Calculated properties

Crystal & Symmetry & System & Functional & Result \\
\hline
Ti$_{2}$Ru$_{2}$Co$_{2}$ZnAl & P-4m2, #115 & - & SevenNet-0 (machine-learned potential) & E$_{form}$ -0.59 eV per atom \\
Y$_{2}$HfCu$_{6}$ & P6/mmm, #191 & - & r2SCAN+D3(BJ)-ATM+SOC & D(E) averaged from about 0.2 eV below to about 0.2 eV above E$_{F}$ 0.653 states/eV per atom \\
Ba$_{3}$NiRu$_{2}$Ir$_{3}$As$_{6}$ & F222, #22 & -1.2% biaxial strain parallel to (100) & PBEsol+DMFT & theoretical band gap E$_{g}$ 0.00 eV \\
CdMnSSe & Pmm2, #25 & ferromagnetic order & SCAN+rVV10 & theoretical band gap E$_{g}$ 0.71 eV \\